DFT results

When Os2Al3 [I4/mmm] is calculated with r2SCAN, the DOS_bulk(EF) is 0.296 states/(eV atom).